Computed values

Formula	System	Theory	Remark	Result
reduced-density amorphous InGaZnO₄ (ρ = 5.53 g cm⁻³)	O atom (of a hydroxyl; neighbours In at 2.26 Å (which has 6 O), In at 2.30 Å (6 O), In at 2.46 Å (6 O); H at 0.970 Å; 0.97 Å from the defect) at interstitial H (charge -1; as a hydroxyl; nearest metals In at 2.5 Å, In at 2.7 Å, Zn at 2.7 Å, In at 2.7 Å and In at 2.9 Å)	r2SCAN	such values missed their lab check; a learned potential made the glass; metals trap two of the electrons, and in HSE06 such forms are almost never as stable as charge +1; includes a lasting rearrangement of the glass; the sign means little, as η is near 1	electric quadrupole coupling constant C_Q of the O-17 nucleus -6.07 MHz; asymmetry parameter η of the electric field gradient tensor 0.88
amorphous In₂O₃ (a-In₂O₃)	O atom (bonded to 3 In at 2.04 to 2.09 Å), quenched structure 1, no defects	LAK on r2SCAN geometries	such values missed their lab check; a learned potential made the glass	electric quadrupole coupling constant C_Q of the O-17 nucleus 3.24 MHz
In-Ga-Zn oxide (amorphous, 1:2:1 metal atomic ratio)	O atom (of a hydroxyl; neighbours Ga at 2.07 Å (which has 5 O), In at 2.23 Å (6 O), In at 2.25 Å (5 O); H at 0.978 Å; 0.98 Å from the defect) at interstitial H (charge +1; as a hydroxyl; nearest metals Ga at 2.5 Å, In at 2.7 Å, Zn at 2.7 Å, In at 2.9 Å and Ga at 2.9 Å)	r2SCAN	such values missed their lab check; a learned potential made the glass	electric quadrupole coupling constant C_Q of the O-17 nucleus -5.88 MHz; asymmetry parameter η of the electric field gradient tensor 0.30
In-Ga-Zn oxide (amorphous, 3:1:2 metal atomic ratio)	O atom (bonded to 1 In and 2 Ga; 3.95 Å from the defect) at interstitial H (charge -1; as a hydroxyl; nearest metals Zn at 2.5 Å, Ga at 2.6 Å, Zn at 2.6 Å, Zn at 2.6 Å and In at 2.7 Å)	r2SCAN	such values missed their lab check; a learned potential made the glass; it may ionize in a larger cell; metals trap two of the electrons, and in HSE06 such forms are almost never as stable as charge +1; includes a lasting rearrangement of the glass	electric quadrupole coupling constant C_Q of the O-17 nucleus 6.16 MHz; asymmetry parameter η of the electric field gradient tensor 0.18
amorphous In-Ga-Zn oxide (In:Ga:Zn = 1:1:2)	O atom (bonded to 2 In, 1 Ga and 1 Zn; 3.23 Å from the defect) at interstitial H (charge +1; as a hydroxyl; nearest metals Ga at 2.4 Å, Zn at 2.6 Å, Zn at 2.8 Å, Ga at 2.8 Å and In at 3.0 Å)	HSE06 on r2SCAN geometries	such values missed their lab check; a learned potential made the glass	electric quadrupole coupling constant C_Q of the O-17 nucleus 2.32 MHz
In-Ga-Zn oxide (amorphous, 2:2:1 metal atomic ratio)	O atom (bonded to 1 In, 1 Ga and 1 Zn; 3.90 Å from the defect) at interstitial H (charge +1; as a hydroxyl; nearest metals In at 2.3 Å, In at 2.6 Å, In at 2.7 Å, In at 2.7 Å and Ga at 3.0 Å)	r2SCAN	such values missed their lab check; a learned potential made the glass; includes a lasting rearrangement of the glass	electric quadrupole coupling constant C_Q of the O-17 nucleus 4.10 MHz; asymmetry parameter η of the electric field gradient tensor 0.23
amorphous In-Ga-Zn oxide (In:Ga:Zn = 1:4:1)	O atom (bonded to 1 In and 2 Ga; 3.64 Å from the defect) at interstitial H (charge +1; as a hydroxyl; nearest metals Ga at 2.4 Å, Ga at 2.6 Å, In at 2.6 Å, Ga at 2.8 Å and Ga at 2.9 Å)	HSE06 on r2SCAN geometries	such values missed their lab check; a learned potential made the glass; includes a lasting rearrangement of the glass	electric quadrupole coupling constant C_Q of the O-17 nucleus 7.06 MHz
amorphous In-Ga-Zn oxide (In:Ga:Zn = 1:3:2)	O atom (bonded to 2 Ga and 2 Zn; 2.99 Å from the defect) at an O vacancy holding one H (charge -1; as H on metal; the missing O was bonded to 1 In, 1 Ga and 1 Zn; nearest metals Zn at 1.5 Å, Ga at 1.6 Å, In at 2.4 Å, Ga at 3.1 Å and Zn at 3.3 Å)	HSE06 on r2SCAN geometries	such values missed their lab check; a learned potential made the glass; the structure isn't a minimum in HSE06; metals trap two of the electrons, and in HSE06 such forms are almost never as stable as charge +1	electric quadrupole coupling constant C_Q of the O-17 nucleus -1.82 MHz
In-Ga-Zn oxide (amorphous, 5:1:3 metal atomic ratio)	O atom (bonded to 2 In and 1 Ga; 2.76 Å from the defect) at an O vacancy holding one H (charge +1; as H on metal; the missing O was bonded to 1 Ga and 2 Zn; nearest metals Ga at 1.9 Å, Zn at 2.0 Å, Zn at 2.3 Å, In at 3.0 Å and Ga at 3.4 Å)	r2SCAN	such values missed their lab check; a learned potential made the glass	electric quadrupole coupling constant C_Q of the O-17 nucleus 4.84 MHz; asymmetry parameter η of the electric field gradient tensor 0.51
amorphous InGaO_x (In/Ga = 1/1)	O atom (bonded to 2 In and 1 Ga; 3.68 Å from the defect) at interstitial H (charge +1; as a hydroxyl; nearest metals In at 2.7 Å, In at 2.7 Å, In at 2.7 Å, Ga at 3.0 Å and In at 3.3 Å)	r2SCAN	such values missed their lab check; a learned potential made the glass	electric quadrupole coupling constant C_Q of the O-17 nucleus 4.39 MHz; asymmetry parameter η of the electric field gradient tensor 0.37
In-Ga-Zn oxide (amorphous, 4:2:3 metal atomic ratio)	O atom (bonded to 2 In and 2 Ga; 2.90 Å from the defect) at interstitial H (charge +1; as a hydroxyl; nearest metals Zn at 2.2 Å, Zn at 2.6 Å, In at 2.6 Å, In at 2.7 Å and In at 2.8 Å)	HSE06 on r2SCAN geometries	such values missed their lab check; a learned potential made the glass	electric quadrupole coupling constant C_Q of the O-17 nucleus 3.90 MHz
amorphous In-Ga oxide (In:Ga = 3:1)	O atom (bonded to 3 In; 3.82 Å from the defect) at an O vacancy holding two H (charge +2; as one H on metal and a hydroxyl; the missing O was bonded to 2 In and 2 Ga; nearest metals Ga at 2.0 Å, In at 2.2 Å, Ga at 2.2 Å, In at 2.7 Å and Ga at 3.4 Å)	HSE06 on r2SCAN geometries	such values missed their lab check; a learned potential made the glass	electric quadrupole coupling constant C_Q of the O-17 nucleus 6.14 MHz